First-principles data

the reaction IrCp(CO)2* → IrCp(CO)* + CO* on Ir(111) precovered with 1.9 (Cp) per nm², 1.61 nm² cell / optB88-vdW//rev-vdW-DF2 (remark: the same calculation in rev-vdW-DF2 missed its lab check on clean surfaces' barriers; the layer has a lower arrangement that the search missed) / apparent activation energy relative to the gas-phase reactant: -2.99 eV / change in transition-state energy from the clean surface, with both energies relative to the gas: 0.19 eV
reaction Cu(P(CH3)3)(acac)* → Cu(P(CH3)3)* + acac* on Al-terminated θ-CuAl2(001) precovered with 21.9 Cu per nm², 1.83 nm² cell, acac: acetylacetonate / rev-vdW-DF2 (remark: this method missed its lab check on clean surfaces' barriers; the saddle has no imaginary mode on a rigid slab; the surface itself rearranges; counts from the reactant's rearranged layer; the layer is metastable) / apparent activation energy relative to the gas-phase reactant: -2.44 eV